With r²SCAN+rVV10, we obtain for a Li$_{\mathrm{Ag}}$ center in LaAg$_4$Zn (F$\bar{4}$3m) (on 1 of 16 sublattice sites) a substitution energy of -0.28 eV.